## K3PbRh3O8 in R-3m
r2SCAN shifted to the HSE06 gap results
calculated onset above band gap: 0.27 eV
onset of direct absorption at 10 per μm: 2.90 eV
direct absorption at 589 nm: 0.00 per μm
efficiency of an ideal solar cell 0.5 μm thick by direct absorption: 6.0 %

## β-FeP4
r2SCAN shifted to the HSE06 gap results
calculated onset above band gap: 0.17 eV
onset of direct absorption at 10 per μm: 2.18 eV
direct absorption at 589 nm: 7.7 per μm
efficiency of an ideal solar cell 0.5 μm thick by direct absorption: 22.7 %

## Na1 Np3 S8 Tl3 in R-3m
r2SCAN+rVV10 shifted to the HSE06 gap results
calculated onset above band gap: 0.43 eV
onset of direct absorption at 10 per μm: 2.98 eV
direct absorption at 589 nm: 0.00 per μm
efficiency of an ideal solar cell 0.5 μm thick by direct absorption: 13.0 %

## Ba1 Se3 Ti1 in Cc
r2SCAN+rVV10 shifted to the HSE06 gap results
calculated onset above band gap: 0.35 eV
onset of direct absorption at 10 per μm: 1.28 eV
direct absorption at 589 nm: 28 per μm
efficiency of an ideal solar cell 0.5 μm thick by direct absorption: 15.4 %

## Tl3PmSb2S6 in C2/m
r2SCAN+rVV10 shifted to the HSE06 gap results
remark: 4f levels left out
calculated onset above band gap: 0.29 eV
onset of direct absorption at 10 per μm: 2.04 eV
direct absorption at 589 nm: 13 per μm
efficiency of an ideal solar cell 0.5 μm thick by direct absorption: 25.6 %

## Ag1 C2 F6 O6 S2 in P-1
r2SCAN+rVV10 shifted to the HSE06 gap results
calculated onset above band gap: 0.05 eV
onset of direct absorption at 10 per μm: 2.23 eV
direct absorption at 589 nm: 0.00 per μm
efficiency of an ideal solar cell 0.5 μm thick by direct absorption: 16.7 %

## Br8 Hg2 Mn1 Rb1 in P-1
r2SCAN+U+rVV10 shifted to the HSE06 gap results
calculated onset above band gap: 0.40 eV
onset of direct absorption at 10 per μm: 1.89 eV
direct absorption at 589 nm: 14 per μm
efficiency of an ideal solar cell 0.5 μm thick by direct absorption: 22.0 %

## Ag1 S5 Sr2 U1 in Cmc2_1
r2SCAN+rVV10 shifted to the HSE06 gap results
calculated onset above band gap: 0.14 eV
onset of direct absorption at 10 per μm: 2.51 eV
direct absorption at 589 nm: 3.2 per μm
efficiency of an ideal solar cell 0.5 μm thick by direct absorption: 24.7 %

## Tl2CuMnS4 in Fddd
r2SCAN shifted to the HSE06 gap results
calculated onset above band gap: 0.16 eV
onset of direct absorption at 10 per μm: 1.44 eV
direct absorption at 589 nm: 18 per μm
efficiency of an ideal solar cell 0.5 μm thick by direct absorption: 25.7 %

## As6 Ba1 Sr8 in R-3
r2SCAN+rVV10 shifted to the HSE06 gap results
calculated onset above band gap: 0.41 eV
onset of direct absorption at 10 per μm: 2.13 eV
direct absorption at 589 nm: 8.2 per μm
efficiency of an ideal solar cell 0.5 μm thick by direct absorption: 21.3 %

## ZrS2 in P63mc
r2SCAN+rVV10 shifted to the HSE06 gap results
calculated onset above band gap: 0.76 eV
onset of direct absorption at 10 per μm: 2.65 eV
direct absorption at 589 nm: 0.00 per μm
efficiency of an ideal solar cell 0.5 μm thick by direct absorption: 8.0 %

## K2 S2 Se1 V1 in P-1
r2SCAN+rVV10 shifted to the HSE06 gap results
calculated onset above band gap: 0.19 eV
onset of direct absorption at 10 per μm: 2.96 eV
direct absorption at 589 nm: 0.00 per μm
efficiency of an ideal solar cell 0.5 μm thick by direct absorption: 15.2 %